| Crystal | Symmetry | System | Functional | Remark | Result |
|---|---|---|---|---|---|
| LaBiTc2O10 | P1 | - | r²SCANh | - | cell volume per atom 15.8 A^3/atom |
| ZnSnO2 | Cmc2_1, no. 36 | - | r²SCAN+rVV10 | - | mass per unit volume 5.83 g/cm³; E_hull (compound itself excluded from the hull) 78 meV per atom; energy of cohesion 4.20 eV atom⁻¹ |
| Gd2CoOsB4 | P2_1/m, no. 11 | - | r2SCAN meta-GGA | - | bulk elastic modulus 170 GPa |
| Y3BiOF10 | Pm, no. 6 | - | r2SCAN meta-GGA | - | mass per unit volume 5.82 g/cm³; energy of cohesion 5.62 eV atom⁻¹ |
| SnGeSeS | Pmc2_1, no. 26 | temperature: 900, bands: hse06, carriers: electrons, doping: 19 | AMSET without the carriers' screening of phonons (r²SCAN's bands fitted to HSE06's, with spin-orbit coupling) | - | n-type Seebeck coefficient S (10¹⁹ cm⁻³, 900 K, AMSET) -435 μV/K; peak n-type thermoelectric power factor S²σ at 900 K from AMSET 24.4 μW/(cm K²); maximum n-type power factor along the best axis at 900 K (AMSET) 41.6 μW/(cm K²); n-type power factor anisotropy at 900 K (AMSET, best-axis peak over worst-axis value at the same doping) 2.9; zT_max (n-type, 900 K, assumed κ_lat) 1.06 |
| ordered ZnSe0.2S0.8 | I-4m2, no. 119 | - | HSE06 hybrid DFT | - | calculated minimum direct band gap 2.96 eV; calculated electronic band gap E_g with SOC included 2.88 eV; mass per unit volume 4.31 g/cm³; E_hull (compound itself excluded from the hull) 6 meV per atom |
| MoOF2 | Cmcm, no. 63 | temperature: 300 | r²SCAN+U+rVV10 | without scattering by spins | maximum directional κ_L at 300 K from the r2SCAN+U phonon Boltzmann transport equation 9.57 W m-1 K-1; κ_l,avg (300 K, isotopically pure, BTE, r²SCAN+U) 6.79 W m-1 K-1; BTE-calculated LTC along the a axis at 300 K using r2SCAN+U 9.57 W m-1 K-1; κ_lat,b (300 K, BTE, r²SCAN+U) 1.94 W m-1 K-1; κ_ph ∥ c (300 K, BTE, r2SCAN with Hubbard U) 8.72 W m-1 K-1 |
| Tl2GeS4 | P21/c | - | r²SCAN+rVV10 | - | mass per unit volume 5.59 g/cm³; E_hull (compound itself excluded from the hull) 3 meV per atom; energy of cohesion 3.43 eV atom⁻¹ |